DFT results

According to DFT-r2SCAN, Sc6Au5Ga(010) [Cmmm] (7.1 Å thick film) (remark: doubtful) has a N(E) within ~0.2 eV of EF of 0.780 states/eV per atom.
At the HSE12s level, a sheet of HfZrTaS6 [P312] (2 layers) shows a N(E) within ~0.2 eV of EF of 0.357 states/eV per atom.
According to DFT (LDA), ordered Hf0.5Ti0.5Ni(11-20) [R-3m] (8.3 Å thick film) has a N(E) within ~0.2 eV of EF of 1.029 states/eV per atom.
At the DFT (LDA) level, Ti4Pd4Au3(001) [I4/mmm] (15.7 Å thick film) shows a N(E) within ~0.2 eV of EF of 1.010 states/eV per atom.
According to rev-vdW-DF2, LaScP [I4/mmm] has a N(E) within ~0.2 eV of EF of 1.287 states/eV per atom.
According to DFT-PBEsol, WMn2Ga(110) [Fm-3m] (8.3 Å thick film) has a N(E) within ~0.2 eV of EF of 0.805 states/eV per atom, a DOS spin polarization near EF of -16.94 % and a highest spin magnetic moment among all atomic sites of 2.055 μB.
At the DFT-PBEsol level, DyCd2(11-20) [P6/mmm] (9.9 Å thick film) (remark: doubtful) shows a N(E) within ~0.2 eV of EF of 2.685 states/eV per atom.
At the DFT-PBEsol level, hcp Er shows a N(E) within ~0.2 eV of EF of 8.189 states/eV per atom, a mean Fermi speed of 0.510 10⁵ m/s, a DOS spin polarization near EF of -87.55 % and a highest spin magnetic moment among all atomic sites of 2.332 μB. Measurements on it find an ordered moment of 9 μB (hcp, for Er, neutron diffraction).
According to HISS, ordered Ta3W0.5Mo0.5 [I4/mmm] has a N(E) within ~0.2 eV of EF of 0.866 states/eV per atom.
At the r2SCAN+SOC level, rock-salt InAs [Fm-3m] shows a N(E) within ~0.2 eV of EF of 0.537 states/eV per atom and a mean Fermi speed of 7.719 10⁵ m/s.
According to r2SCAN+SOC, V2WMo2(0001) [R-3m] (17.7 Å thick film) has a N(E) within ~0.2 eV of EF of 0.714 states/eV per atom.
According to vdW-DF3-opt1, ordered Mg0.8Zn0.2Y [P4/mmm] has a N(E) within ~0.2 eV of EF of 1.278 states/eV per atom.